First-principles data

r2SCAN+rVV10 gives the reaction MoO2Br2 → MoO2Br* + Br* (with one of the surface's O pulled off it and onto the Mo in the product's settled form) on wurtzite CoO(0001) with 5.7 bridging OH per nm² (a model of native cobalt oxide) (1.40 nm² surface unit cell) (remark: an unconfirmed saddle) a Bader charge of the reacting Co atom at the transition state of 1.29 e, a Bader charge of the reacting O atom at the transition state of -1.19 e, a Bader charge of the reacting Mo atom at the transition state of 2.47 e and a Bader charge of the reacting Br atom at the transition state of -0.61 e.
r2SCAN+rVV10 gives the reaction Ru(tmm)(CO)3 → C7H5O3Ru* + H* (by C-H scission; Ru(tmm)(CO)3 = tricarbonyl(trimethylenemethane)ruthenium) at a full inhibitor layer of butanal (bound by butanal → C4H7O* + ½ H2; 6.1 per nm²), less one molecule per cell, on bare (0001) face of cobalt (1.47 nm² surface unit cell) (remark: an unconfirmed saddle; the inhibitors move aside, over an unknown barrier; the reference layer relaxed to a lower form) a Bader charge of the reacting Co atom at the transition state of 0.08 e, a Bader charge of the reacting C atom at the transition state of -0.45 e and a Bader charge of the reacting H atom at the transition state of -0.11 e.